Q: What does r²SCAN+rVV10 give for CsMgI3 (cesium magnesium triiodide) (P63/mmc, No. 194) (fixed CsMnI3 cell)?
A: The electron effective mass is 0.56 m_e.

Task: estimate the DFT-PBEsol result for LaYSc2O6 (Cm, No. 8) (+2.25% strain along [100], no Poisson relaxation).
Answer: electron effective mass 1.47 m_e

Task: estimate the r²SCAN+rVV10 result for Sn2PtS5Se (Cm, No. 8) (remark: doubtful: the k-points may have missed a band edge, or a crossing of bands).
Answer: electron effective mass 0.72 m_e

Q: What does DFT-PBE give for baddeleyite (zirconium(IV) oxide)?
A: The electron effective mass is 1.67 m_e.

Q: What does r²SCAN+rVV10 give for ZrSn4S8Se2 (P3m1, No. 156)?
A: The electron effective mass is 0.59 m_e.

Q: What does DFT (r2SCAN) give for NaLiTa2Se6 (R3, No. 146) (remark: doubtful)?
A: The electron effective mass is 0.41 m_e.

Q: What does DFT-PBE give for h-boron nitride ([11-20] axis strained uniaxially by -2.4%)?
A: The electron effective mass is 0.53 m_e.

Q: What does DFT (r2SCAN) give for Ba3GaPO7 (P63mc)?
A: The electron effective mass is 0.53 m_e.

Q: What does DFT-PBE give for HfZrO4 (hafnium zirconate) (P-4m2, No. 115) ([110] axis strained uniaxially by +3%)?
A: The electron effective mass is 0.83 m_e.

Q: What does DFT-PBEsol give for an atomically thin sheet of Bi2Sb4Se6Te3?
A: The electron effective mass is 0.09 m_e.

Task: estimate the mBJ result for In4Te5O (Cm, No. 8).
Answer: electron effective mass 0.23 m_e

Task: estimate the DFT-PBEsol result for Ga5BiAl2O12 (R3).
Answer: electron effective mass 0.47 m_e

Q: What does LAK give for Ba2HfZrO6 (P4/mmm, No. 123) (remark: doubtful)?
A: The electron effective mass is 0.56 m_e.

Q: What does DFT-PBE give for Pb2ZrHfO6 (P4/mmm, No. 123) (fixed Pb2ZrTiO6 cell)?
A: The electron effective mass is 0.25 m_e.

Q: What does DFT-PBEsol give for TaNbO5 (P21/m, No. 11) ([010], [100] shear strain component = +2.25%)?
A: The electron effective mass is 0.61 m_e.

Task: estimate the DFT-PBEsol result for InGaN2 (Cm).
Answer: electron effective mass 0.06 m_e

Q: What does SCAN give for LiLaSb2O7 (I-4m2)?
A: The electron effective mass is 0.31 m_e.

Task: estimate the DFT-PBEsol result for a sheet of MoS2.
Answer: electron effective mass 0.45 m_e

Task: estimate the DFT-PBE result for Ta2O5 (Pmm2) (+1% biaxial strain in the (001) plane).
Answer: electron effective mass 0.57 m_e

Q: What does DFT-PBE give for CuTaO3 (Cmcm, No. 63)?
A: The electron effective mass is 1.16 m_e.

Q: What does DFT (r2SCAN) give for Pb3Zr2TiO9 (Pm, No. 6) (remark: doubtful)?
A: The electron effective mass is 0.60 m_e.

Task: estimate the AM05 result for PbAl2TiO6 (I-42m, No. 121).
Answer: electron effective mass 1.46 m_e

Task: estimate the DFT-PBE result for In3GaS4 (I422, No. 97) (at 0.5 GPa) (remark: doubtful: the gap is so narrow that the bands may be inverted).
Answer: electron effective mass 0.39 m_e

Q: What does PBE+D3 give for 21R-SiC (R3m) (+0.5% biaxial strain in the (11-20) plane) (remark: doubtful)?
A: The electron effective mass is 0.52 m_e.
When unstrained SiC (phase not stated) is measured, the electron mass is 0.6 m_e.